- MgLa2RhO6 (P21/c), (010) surface, 11.2 Å film: HSE06 hybrid DFT (remark: doubtful: this k-mesh is coarse for a metal) electron affinity χ 4.7 eV
- cobaltic chloride (P-31m, no. 162), two-dimensional (2D) nanosheet, 3 layers: HISS electron affinity χ 4.8 eV
- barium fluorotitanate, thin film exposing the (11-20) face, about 7 Å thick, with H for the outermost F: r2SCAN meta-GGA electron affinity χ 3.9 eV
- AgScSeSrTe2(110) surface (Cmcm, no. 63), 8.1 Å film: vdW-DF3-opt2 electron affinity χ 3.8 eV
- TlSe-type In0.5Ga0.5Te(100) surface, 4.1 Å film: HISS electron affinity χ 4.6 eV
- dibismuth tritelluride (Pnma, no. 62), two-dimensional (2D) nanosheet, 2 layers: r²SCAN+rVV10 electron affinity χ 4.2 eV [observed: Bi2Te3 (R-3m): electron affinity 5.2 eV]
- MgSc2SnO6 (P-3m1), (10-10) surface, 8.7 Å film: DFT (PBEsol) electron affinity χ 4.0 eV
- ordered In0.4Al0.6As(010) surface (Cm, no. 8), 6.2 Å film: mBEEF electron affinity χ 4.9 eV
- ordered ZrS1.5Se0.5 (C2/m, no. 12), two-dimensional (2D) nanosheet, 1 layer: HSE03 electron affinity χ 5.1 eV
- Bi2I2STe, neutral V_{Bi} defect (next to 3 I, 2 S and 1 Te) in a sheet, 36-atom cell: HISS (remark: doubtful) electron affinity χ 5.0 eV
- F6Na2Th(11-20) surface (P-31m, no. 162), 8.4 Å film: r²SCAN+D3(BJ)-ATM+SOC electron affinity χ 1.6 eV
- K2NaNbSe4(100) surface (I-42m, no. 121), 12.0 Å film: DFT-LDA electron affinity χ 4.2 eV
- K2S4SrZn2(010) surface (C2/m, no. 12), 6.0 Å film: DFT (PBEsol) electron affinity χ 1.0 eV
- I2RbTl(10-10) surface (R-3m, no. 166), 7.2 Å film: optB88-vdW electron affinity χ 2.3 eV
- GdO2Rb(11-20) surface (R-3m, no. 166), 7.0 Å film: r2SCAN meta-GGA electron affinity χ 1.0 eV
- 2H-tungsten(IV) telluride (P6_3/mmc, no. 194), two-dimensional (2D) nanosheet, 2 layers: HSE06 hybrid DFT electron affinity χ 3.6 eV
- AuSe3SrY(010) surface (P2_1/m, no. 11), 10.2 Å film: DFT (PBEsol) electron affinity χ 4.0 eV
- Ga3Al2NP4 (Cm), (010) surface, 5.6 Å film: PBEsol+D3(BJ) electron affinity χ 4.8 eV
- cadmium selenate(100) surface (Pmn2_1, no. 31), 13.1 Å film: DFT-LDA electron affinity χ 6.1 eV
- cesium fluoborate(010) surface (Pnma, no. 62), 8.7 Å film: HISS electron affinity χ 0.9 eV
- Cl2LiO4Sb3(110) surface (Amm2, no. 38), 5.6 Å film: PBEsol+D3 (remark: doubtful: the cell's symmetry or starting geometry may have kept it from a lower structure) electron affinity χ 3.0 eV
- ordered YOBr0.5I0.5 (P4mm, no. 99), two-dimensional (2D) nanosheet, 2 layers: HSE12 (remark: doubtful) electron affinity χ 2.2 eV
- GaTaO4 (C2/m), (110) surface, 10.8 Å film: MS-PBEl electron affinity χ 2.9 eV
- Br3CdTl(001) surface (Pnma, no. 62), 15.2 Å film: SG4 electron affinity χ 3.3 eV
- AsS2Tl (P-1, no. 2), two-dimensional (2D) nanosheet, 2 layers: DFT-LDA electron affinity χ 3.9 eV
- CdCu2S4Si(100) surface (I-42m, no. 121), 8.1 Å film: DFT (PBEsol) electron affinity χ 5.2 eV
- K3NbO2S2(110) surface (Fmm2, no. 42), 6.9 Å film: HSE06 hybrid DFT electron affinity χ 1.9 eV
- GeNSc3(101) surface (P4/mbm, no. 127), 3.5 Å film: HSE12+SOC (remark: doubtful: this k-mesh is coarse for a metal) electron affinity χ 2.4 eV
- CaPS3, neutral V_{P} defect in a sheet, 40-atom cell: HISS (remark: doubtful) electron affinity χ 3.5 eV
- GaAl2Te3 (C2/m), sheet, 2 layers: r²SCAN+rVV10 electron affinity χ 3.3 eV
- HfZr2S6 (P-31m), sheet, 1 layer: HSE06+D3 electron affinity χ 5.0 eV
- ordered Zr0.25Ti0.75SSe, two-dimensional (2D) nanosheet: HSE03 electron affinity χ 5.3 eV